ZnSiN2 (P3m1), at 6 GPa | LDA (remark: without LO-TO splitting) | highest Γ-point phonon frequency: 1045 cm⁻¹
HfZrO4 (Cmmm, #65), under biaxial strain of -3% in the (001) plane | GW (G0W0@PBE) | calculated E_g^dir: 5.454 eV
KLaInTaO6 (P4mm) | LDA (remark: doubtful: it includes the strain energy of another functional's geometry) | formation energy per atom: -2.9 eV per atom
A15 Nb3Si (Pm-3n) | GGA-PBE | formation energy per atom: -0.4 eV per atom